Simulation summary

compound & space group & system & theory & result \\
\hline
tetragonal K$_5$AuI$_4$ (100) surface & I4/mmm & d$_{slab}$ = 9.8 Å & HSE & mean distance to the nearest neighbour 3.439 Å; distance between the film's outermost nuclei 7.689 Å; shortest distance between two atoms 3.357 Å \\
La$_3$RhAu & - & (110) slab, approximately 12 Å thick, indexed in the ordered unit cell, with Lu on the outermost La sites & GGA-PBEsol & mean distance to the nearest neighbour 2.769 Å; height between the outermost atoms 9.696 Å; distance from a replaced site to the nearest atom of the rest of the film 2.607 Å \\